Compound & Space group & System & Functional & Remark & Result & expt. \\
\hline
Nb14WFe & P4/mmm & neutral Fe-on-Nb antisite (site 2 of 5), 32-atom cell, from the pure elements & r²SCAN+rVV10 & doubtful: it includes the strain energy of another functional's geometry & E$_{form}$ 0.51 eV & - \\
Cu$_2$FePt(100) surface & I-4m2 & 5.5 Å thin film & HSE06 & - & density of electronic states g(E) within roughly 0.2 eV on either side of the Fermi level 0.339 states/eV per atom; spin polarisation near the Fermi level -14.29 %; largest local magnetic moment (spin contribution) 3.600 Bohr magnetons & - \\
GeHgRb$_2$Se$_4$ & I-42m & - & vdW-DF3-opt2 & - & calculated direct band gap 1.638 eV & - \\
Hf$_3$Ir$_{12}$Sc & P4/mmm & neutral point defect V$_\text{Ir}$ (site 1 of 5), supercell of 32 atoms & PBEsol & - & density of electronic states g(E) within roughly 0.4 eV on either side of the Fermi level 0.827 states/eV per atom & - \\
indium antimonide-IV & Cmcm & point defect Sn$_\text{Sb}$ (6-fold site), 1 of 12 replaced & PBEsol & - & unit-cell parameter a 6.019 Å; unit-cell parameter b 6.166 Å; length of lattice vector c 17.51 Å; mean distance between the dopant and its 6 nearest neighbours 3.048 Å; relative variation of the volume per atom -0.596 % & - \\
CsF$_2$Tl(010) surface & C2/m & 8.3 Å thin film & HSE06 & - & calculated direct band gap 4.957 eV & - \\
La$_4$STe$_3$ & R-3m & neutral point defect V$_\text{S}$, 32-atom host supercell, chemical potentials taken from the elemental phases & HSE06 & doubtful: it includes the strain energy of another functional's geometry & E$_{form}$ 5.02 eV & - \\
BBr$_2$KO$_3$Zn$_2$ & R32 & point defect S$_\text{O}$, 1 of 12 replaced & r²SCAN & - & ΔE$_{sub}$ 2.88 eV & - \\
Ni$_2$P$_2$Sr(100) surface & I4/mmm & 15.6 Å thin film & HSE06 & - & density of electronic states g(E) within roughly 0.2 eV on either side of the Fermi level 0.442 states/eV per atom & - \\
AgAl$_2$V(110) surface & P4/mmm & 9.7 Å thin film & r²SCAN & - & work function Φ 4.43 eV & - \\
MoS$_8$Sn$_2$W & P-6m2 & point defect Cl$_\text{S}$ (site 2 of 4), 12.5% Cl doping & rVV10 & doubtful: the moment doesn't fit the electron count, so bands are partly filled on this k-mesh & net spin magnetic moment per cell 0.882 Bohr magnetons; largest local magnetic moment (spin contribution) 0.602 Bohr magnetons & - \\
Al$_4$GaIr$_5$ & P4/mmm & neutral point defect V$_\text{Ir}$ (site 1 of 3), 40-atom host supercell, chemical potentials taken from the elemental phases & PET-OMat-S (machine-learned potential) & - & E$_{form}$ 1.64 eV & - \\
InMgSc$_2$ & Fm-3m & point defect Zn$_\text{Mg}$, 1 of 8 replaced & r²SCAN & - & ΔE$_{sub}$ -0.53 eV & - \\
O$_3$V & C2/m & - & LDA+U & doubtful: the moment doesn't fit the electron count, so bands are partly filled on this k-mesh & largest local magnetic moment (spin contribution) 0.202 Bohr magnetons & - \\
AlIn$_2$Sb$_3$ & P1 & point defect Mg$_\text{Al}$, 1 of 6 replaced & HSE06 & - & ΔE$_{sub}$ -0.62 eV & - \\
InN$_6$Sc$_2$Y$_3$ & P2/m & neutral point defect In$_\text{Sc}$, 24-atom host supercell, chemical potentials taken from the elemental phases & PET-MAD-S 1.6 (machine-learned potential) & - & E$_{form}$ 4.24 eV & - \\
scandium monogermanide & Pnma & neutral point defect Sc$_\text{i}$, supercell of 32 atoms & r²SCAN & - & density of electronic states g(E) within roughly 0.4 eV on either side of the Fermi level 0.501 states/eV per atom & - \\
FeSiTi & Pnma & - & r²SCAN+rVV10 & - & density of electronic states g(E) within roughly 0.4 eV on either side of the Fermi level 0.399 states/eV per atom & - \\
AsIn$_5$P$_3$Sb & P1 & - & BLYP & doubtful: it includes the strain energy of another functional's geometry & mixing energy relative to In$_5$As$_4$Sb and In$_5$P$_4$Sb in the I-4 structure 1.920 meV atom⁻¹ & - \\
Au$_2$Ba$_5$Rh & Pbam & neutral point defect V$_\text{Ba}$ (next to 2 Rh), supercell of 32 atoms & HSE06 & - & density of electronic states g(E) within roughly 0.4 eV on either side of the Fermi level 0.555 states/eV per atom & - \\
Y2InN & R-3m & - & OFR2 & - & density of electronic states g(E) within roughly 0.4 eV on either side of the Fermi level 0.516 states/eV per atom & - \\
hexagonal zinc selenide & - & point defect Sn$_\text{Se}$, 1 of 18 replaced & HSE06 & doubtful: the run may have ended in a false, metastable or unconverged electronic or spin state & calculated maximum bandgap in the neighbourhood of the Fermi energy 0.781 eV; calculated ε(lowest unoccupied) − ε(highest occupied) 0.000 eV; net spin magnetic moment per cell 0.500 Bohr magnetons; largest local magnetic moment (spin contribution) 0.145 Bohr magnetons & undoped ZnSe (hexagonal, P63mc): band gap 2.79 eV \\
T′-La2CuO4 & I4/mmm & Mo substituting for La, 1 in 10 & PBEsol & doubtful: the result may have an error that comes from the set-up or the analysis & largest local magnetic moment (spin contribution) 0.415 Bohr magnetons & - \\
LaRu & P6$_3$/mmc & - & PET-MAD-S 1.6 (machine-learned potential) & - & compression modulus 78 GPa & - \\
Pt$_2$Ti(010) surface & Immm & 9.4 Å thin film & r²SCAN+SOC & doubtful: it includes the strain energy of another functional's geometry & surface energy σ 2.71 J/m^2 & - \\
AgTlGeF6 & F-43m & - & HSE06 & - & calculated maximum bandgap in the neighbourhood of the Fermi energy 5.046 eV; calculated ε(lowest unoccupied) − ε(highest occupied) 5.046 eV & - \\
B$_{12}$C$_2$LiNa & Pm & - & PBEsol & - & m$_e$* 0.33 m0 & - \\
Co$_4$Cr$_2$RhV & I4/mmm & - & PBEsol+DMFT & - & largest long-lived d-shell local moment in the paramagnetic state 0.638 Bohr magnetons; maximum instantaneous local moment of a d shell 2.134 Bohr magnetons; quasiparticle mass enhancement 1.533 & - \\
Zr2S3Te & C2/m & Sb substituting for S (site 2 of 3), 1 in 18 & rVV10 & - & ΔE$_{sub}$ 2.78 eV & - \\
NiCuAl2 & P4/mmm & - & r²SCAN & - & volume 12.3 A^3/atom & - \\
C15 Co$_2$Ta & Fd-3m & point defect W$_\text{Co}$, 1 of 16 replaced & PET-OMat-S (machine-learned potential) & - & ΔE$_{sub}$ 0.65 eV & - \\
Nb$_7$V & I4/mmm & neutral point defect v$_\text{V}$, supercell of 32 atoms & PBEsol & - & density of electronic states g(E) within roughly 0.4 eV on either side of the Fermi level 1.374 states/eV per atom & - \\